Computed values

## Mg2Ta2Mo3Si2N10 [R3m, #160]
r2SCAN meta-GGA results
total magnetic moment per atom: 0.00 μ_B/atom

## PbZn15Sn16O48 [R3]
r2SCANh results
total magnetic moment per atom: 0.00 μ_B/atom

## Pb3S2F2 [I213, #199]
r2SCAN meta-GGA results
total magnetic moment per atom: 0.00 μ_B/atom

## Cu2ZnSiTe4 [Pc, #7]
HSE06 hybrid DFT results
total magnetic moment per atom: 0.00 μ_B/atom

## TlIn(BO3)2 [R-3, #148]
r2SCAN meta-GGA results
total magnetic moment per atom: 0.00 μ_B/atom

## Ti4Ge2N3 [P-3m1, #164]
r2SCAN meta-GGA results
total magnetic moment per atom: 0.00 μ_B/atom

## La3Pd3O11 [Pn-3, #201]
r2SCAN meta-GGA results
total magnetic moment per atom: 0.06 μ_B/atom

## FeCoP2 [P21/m, #11]
r2SCAN meta-GGA results
total magnetic moment per atom: 0.00 μ_B/atom

## LuInZr2N2 [P63/mmc, #194]
r2SCAN meta-GGA results
total magnetic moment per atom: 0.00 μ_B/atom

## La7Sc8ThO24 [P1, #1]
r2SCAN meta-GGA results
remark: the magnetic order is undecided
total magnetic moment per atom: 0.03 μ_B/atom

## Ca2PbBiMn5AlO16 [Pm, #6]
r2SCAN+U+rVV10 results
remark: the magnetic order is undecided
total magnetic moment per atom: 0.58 μ_B/atom

## Mn3Ge [P42/n, #86]
r2SCAN meta-GGA results
total magnetic moment per atom: 0.00 μ_B/atom
experiment: Mn3Ge (D0_22, I4/mmm): saturation moment per atom = 0.23 μB (298 K, composition Mn3.4Ge)